First-principles data

- Mg3MnN2O (P4/mmm): HSE06 density of states within about 0.2 eV of the Fermi level 0.188 states/eV per atom, spin polarisation near the Fermi level 50.47 %, largest spin moment on one atom 3.637 μB
- Pb$_2$ZnReO$_6$ (I4/m): r²SCAN density of states within about 0.2 eV of the Fermi level 0.287 states/eV per atom, spin polarisation near the Fermi level 98.36 %, largest spin moment on one atom 0.850 μB
- SmFe2C2 (I4/mmm), -1.5% biaxial strain in the (100) plane: v2-sregTM density of states within about 0.2 eV of the Fermi level 1.102 states/eV per atom, spin polarisation near the Fermi level 54.22 %, largest spin moment on one atom 5.303 μB
- CoNi$_2$Li (P4/mmm): PBEsol density of states within about 0.2 eV of the Fermi level 0.787 states/eV per atom, mean Fermi velocity 3.197 10⁵ m/s, spin polarisation near the Fermi level -56.33 %, shear modulus (Hill average) 64.57 GPa, Young's modulus (Hill average) 162.3 GPa, elastic constant C11 265.2 GPa
- Ag$_5$Li$_4$ (I4/mmm), using the Ag$_5$Cu$_4$ cell parameters: PBEsol density of states within about 0.2 eV of the Fermi level 0.311 states/eV per atom
- Hf$_3$Cu (Pm-3m): optB88-vdW (remark: doubtful) density of states within about 0.2 eV of the Fermi level 1.303 states/eV per atom, mean Fermi velocity 2.580 10⁵ m/s
- MgAu2Ga (Fm-3m), +2.4% biaxial strain in the (001) plane: mBEEF density of states within about 0.2 eV of the Fermi level 0.255 states/eV per atom
- W$_2$Co$_3$Al (P4/mmm), using the Ti$_2$Co$_3$Al cell parameters: TM density of states within about 0.2 eV of the Fermi level 0.620 states/eV per atom, spin polarisation near the Fermi level 5.35 %, largest spin moment on one atom 1.616 μB
- Pt$_2$Co$_4$Pd (R3m), using the Fe$_2$Co$_4$Pd cell parameters: PBEsol density of states within about 0.2 eV of the Fermi level 1.002 states/eV per atom, spin polarisation near the Fermi level -55.59 %, largest spin moment on one atom 1.797 μB
- LaPt4In (Cmmm): LDA density of states within about 0.2 eV of the Fermi level 0.399 states/eV per atom
- NbIr$_3$Al$_2$ (P4/mmm): WC density of states within about 0.2 eV of the Fermi level 0.287 states/eV per atom
- TiRhCu2 (I4/mmm), +3% uniaxial strain along [100], other dimensions held: r2SCAN-L density of states within about 0.2 eV of the Fermi level 0.449 states/eV per atom, mean Fermi velocity 3.622 10⁵ m/s
- Ti$_4$AlC$_2$O (P-6m2), using the Ti$_4$GaC$_2$O cell parameters: HISS density of states within about 0.2 eV of the Fermi level 0.251 states/eV per atom
- GePb$_2$C$_2$Sn (I-4m2): PBEsol density of states within about 0.2 eV of the Fermi level 0.425 states/eV per atom
- Au$_5$In$_2$Sn (I4/mmm): r²SCAN (remark: doubtful) density of states within about 0.2 eV of the Fermi level 0.290 states/eV per atom
- RhCu (Pm-3m): revTPSS density of states within about 0.2 eV of the Fermi level 1.113 states/eV per atom, mean Fermi velocity 3.540 10⁵ m/s, spin polarisation near the Fermi level -36.88 %, largest spin moment on one atom 0.844 μB
- PdSi$_4$ (Ccce): r²SCAN (remark: doubtful) density of states within about 0.2 eV of the Fermi level 0.163 states/eV per atom
- NiPtAu$_2$Ag$_4$ (Pm): r²SCAN density of states within about 0.2 eV of the Fermi level 0.451 states/eV per atom
- Pt5Cu (P-62m): LDA density of states within about 0.2 eV of the Fermi level 1.579 states/eV per atom
- AuGe$_4$GaSb$_4$ (P2), under 3 GPa: PBEsol density of states within about 0.2 eV of the Fermi level 0.425 states/eV per atom
- Mo4GaGeC2 (P-6m2), -4.5% uniaxial strain along [0001]: PBEsol density of states within about 0.2 eV of the Fermi level 0.517 states/eV per atom, energy relative to the unstrained cell 16.18 meV/atom, uniaxial stress, positive in tension -8.034 GPa
- Nb$_5$W$_4$ (I4/mmm), -0.5% equibiaxial strain in (001): r²SCAN density of states within about 0.2 eV of the Fermi level 0.777 states/eV per atom, energy relative to the unstrained cell 1.224 meV/atom, mean in-plane stress, positive in tension -1.912 GPa
- CoCuBi (F-43m): LDA+SOC density of states within about 0.2 eV of the Fermi level 1.062 states/eV per atom, largest spin moment on one atom 0.937 μB, largest orbital moment on one atom, in size 0.166 μB
- Co$_5$Al$_4$Sn (P4/mmm): r²SCAN density of states within about 0.2 eV of the Fermi level 0.417 states/eV per atom